First-principles data

amorphous InGaZnO4 of low density (4.75 g/cm³), O atom (bonded to 1 In and 2 Zn at 1.85 to 2.07 Å), defect-free, quenched sample 3 | HSE06 on r²SCAN geometries (remark: such values missed their lab check; a learned potential made the glass) | oxygen-17 quadrupolar coupling C_Q: 5.07 MHz